First-principles data

r2SCAN gives NdP₃O₉·3H₂O [P-6] an O 2p orbital occupancy per atom of 5.0 and an oxygen 2p band centre (filled states only, valence band top at zero) of -2.90 eV.
r2SCAN gives AlNiScN [P4/nmm] a ⟨V_Bader⟩(Sc) of 10.0 Å³, a ⟨V_Bader⟩(Ni) of 17.9 Å³, a ⟨V_Bader⟩(Al) of 7.5 Å³ and a ⟨V_Bader⟩(N) of 15.8 Å³.
r2SCAN+U predicts that RuCo₃La₄O₁₂ [P-1] has a volume magnetization μ_0M of 0.43 T.
r2SCAN predicts that Ga₄Pd₂Sr₃ [C2/m] has a partial DOS of Sr 4d states at E_F per eV and Sr atom of 0.40, a partial DOS of Pd 4d states at E_F per eV and Pd atom of 0.22, a partial DOS of Ga 4s states at E_F per eV and Ga atom of 0.039 and a partial DOS of Ga 4p states at E_F per eV and Ga atom of 0.73.
r2SCAN gives IrLaPN [P4/nmm] a principal EFG component V_zz at the La site of -9.44 ×10²¹ V/m², a η of the EFG at La of 0.00, a modulus of the lanthanum nuclear quadrupole coupling e²Qq/h of 47.0 MHz, a highest zero-field quadrupole resonance frequency of the La nuclei of 10.1 MHz, a principal EFG component V_zz at the P site of 0.40 ×10²¹ V/m² and a η of the EFG at P of 0.00.
r2SCAN gives Ti₄₅Se₁₆ [C2/m] a mean Bader charge on titanium atoms of 0.59 e and a mean Bader charge on selenium atoms of -1.65 e.
r2SCAN predicts that ZnCu₃Ni₆ [Cm] has a partial DOS of Ni 3d states at E_F per eV and Ni atom of 1.07, a partial DOS of Cu 3d states at E_F per eV and Cu atom of 0.17 and a partial DOS of Zn 3d states at E_F per eV and Zn atom of 0.010.
r2SCAN gives ZrMn6Ga2Sn4 [P6/mmm] an electronic DOS at the Fermi energy of 0.56 per eV per atom.